Crystal & Space group & Case & Theory & Remark & Result \\
\hline
Zr6Zn5In & Immm & - & r2SCAN meta-GGA & - & lattice constant a 4.509 Å; length of lattice vector b 7.466 Å; c-axis length 13.54 Å; density ρ 7.207 g cm⁻³; mean distance to the closest neighbouring atom 2.891 Å; shortest interatomic distance 2.856 Å \\
WRu$_2$(001) surface & I4$_1$/amd & 5.9 Å slab & HSE06 hybrid DFT & - & N(E) within ~0.2 eV of E$_F$ 0.869 states/eV per atom \\
Ni5Ge & Cmmm & (100) surface, 7.1 Å film & v2-sregTM & - & work function Φ 4.96 eV \\
Nb$_3$B$_2$ & P4/mbm & - & HSE06 hybrid DFT & - & ΔE$_f$ -0.79 eV/atom \\
ZrNiAuAl & P$\bar{3}$m1 & - & r2SCAN meta-GGA & - & volume 16.5 Å³/atom \\
FeGa3 & P42/mnm & Zr substituting for Ga (2-fold site), 1 in 24 & r2SCAN meta-GGA & doubtful & total magnetization of the cell 1 Bohr magnetons; largest on-site spin moment 0.828 Bohr magnetons \\
Y$_8$SiTe$_3$Se$_3$ & R$\bar{3}$m & neutral selenium on the tellurium site ($\mathrm{Se_{Te}}$), pure-element reservoirs, 30-atom supercell & HSE06 hybrid DFT & doubtful: it includes the strain energy of another functional's geometry & energy of formation -0.76 eV \\
AgCd$_2$AlTe$_4$ & I$\bar{4}$2m & - & HSE06 hybrid DFT & - & incompressibility 42 GPa \\
SnGe$_2$SiO$_8$ & Cmmm & neutral tin on the germanium site ($\mathrm{Sn_{Ge}}$), 24 atoms/cell & r2SCAN meta-GGA & - & avg. 1NN radial relaxation around the defect (+ outward, − inward) 0.103 Å; max. displacement of host atoms 0.129 Å \\
Zr$_3$SiS$_8$ & P$\bar{3}$m1 & - & r2SCAN+rVV10 & - & N(E) within ~0.4 eV of E$_F$ 0.138 states/eV per atom; mixing energy relative to SiS$_2$ and ZrS$_2$ in the P$\bar{3}$m1 structure 96.83 meV atom⁻¹ \\
SrScCuSeTe$_2$ & Cmcm & - & PET-OMat-S (machine-learned potential) & - & volume 26.1 Å³/atom \\
Cu2Sb-type manganese aluminum germanide(100) surface & - & 7.7 Å slab & DFT (PBEsol) & - & net spin moment 0.81 μB/atom \\